Computed values

- wurtzite AlN, (V$_{N}$–Zn$_{Al}$) defect complex, charge -1, spin 1/2, about Cs symmetry, nucleus: Al with 4 N at 1.87 to 1.90 Å, 5.9 Å from the atom with the most spin, mean of 2 alike: PBEsol on HSE06 geometries ²⁷Al nuclear quadrupole coupling constant (NQCC) 2.48 MHz, ∫(ρ↑ − ρ↓) dV over the atom's Voronoi cell 0.008 electrons